Computed values

InGaZnO4 in a low-density amorphous state at 4.75 g/cm³, In atom (bonded to 5 O at 2.10 to 2.15 Å), sample 7, generated by quenching, no defect introduced; LAK on r2SCAN geometries (remark: such values missed their lab check, which had only other elements; a learned potential made the glass); QCC C_Q for In-115: 267 MHz